Computed values

| compound | space group | system | observed | theory | calculated bandgap energy [eV] |
|---|---|---|---|---|---|
| CsRb<sub>3</sub>Sr<sub>2</sub>Ca<sub>2</sub>As<sub>4</sub> | Fmm2, No. 42 | under an applied pressure of 1 GPa | - | LMBJ | 2.38 |
| Ta<sub>2</sub>NbTi<sub>3</sub>C<sub>3</sub> | P3m1, No. 156 | same cell size and shape as Ta<sub>2</sub>NbMo<sub>3</sub>C<sub>3</sub> | - | LDA | 0.00 |
| K<sub>2</sub>Na<sub>2</sub>TiTe<sub>4</sub> | C222, No. 21 | +1% biaxial strain parallel to (100) | - | PBEsol | 1.17 |
| TiClI<sub>3</sub> | P6<sub>3</sub>mc, No. 186 | - | - | r²SCANh | 2.81 |
| BeZnCd<sub>4</sub>S<sub>6</sub> | Cm, No. 8 | - | - | WC | 1.50 |
| Ca<sub>2</sub>Ag<sub>3</sub>In | Cm, No. 8 | - | - | LDA | 0.00 |
| La<sub>2</sub>SrIn | P4/mmm, No. 123 | - | - | HISS+SOC | 0.00 |
| B<sub>2</sub>NP | Pmn2<sub>1</sub>, No. 31 | shear strain of +1.8% between the [100] and [010] directions | - | GW (G₀W₀@HSE06) | 1.30 |
| MgCdZnSe<sub>2</sub>S | C2, No. 5 | - | - | HSE06 | 2.55 |
| Ta2Nb2Co4SiGe3 | I-42m | - | - | mBJ | 1.14 |
| Ta<sub>2</sub>O<sub>5</sub> | Cmmm, No. 65 | +1.6% biaxial strain parallel to (010) | unstrained Ta2O5 (phase not stated): band gap 4.0 eV | TASK | 3.06 |
| AgInAt<sub>4</sub> | I-4, No. 82 | - | - | WC | 1.20 |
| Hf<sub>2</sub>N<sub>2</sub>S | P-3m1, No. 164 | uniaxially strained by +0.75% along [0001] | - | HSE06 | 1.45 |
| YOs<sub>2</sub>P<sub>2</sub> | I4/mmm, No. 139 | - | - | HSE12s | 0.00 |
| ordered Mg<sub>0.4</sub>Zn<sub>0.6</sub>Te | Imm2, No. 44 | - | - | TASK | 3.07 |
| PbCd<sub>4</sub>Te<sub>4</sub>Se | Imm2, No. 44 | - | - | LDA | 1.11 |
| As<sub>2</sub>ZrO<sub>5</sub> | Cmc2<sub>1</sub>, No. 36 | - | - | HSE06 | 3.87 |
| RbAcTe<sub>2</sub> | P6<sub>3</sub>/mmc, No. 194 | - | - | HSE06 | 2.62 |
| Nb<sub>2</sub>GaC | R3m, No. 160 | - | - | vdW-DF3-opt2 | 0.00 |
| Hf3Se4Te2 | C2/m | -1.5% biaxial strain in the (100) plane | - | r²SCAN+D3(BJ) | 0.00 |
| SiTe<sub>2</sub> | Ibam, No. 72 | - | - | HSE06+D3(BJ) | 0.83 |
| InTaF<sub>6</sub> | R-3, No. 148 | - | - | HSE06 | 4.99 |
| hexagonal BaBr<sub>2</sub> | - | uniaxially strained by +3% along [1-100], zero transverse strain | - | HSE06 | 4.94 |
| FrCdCl3 | Pm-3m | +2.25% shear strain between [110] and [001] | - | PBEsol+D3(BJ)+SOC | 1.70 |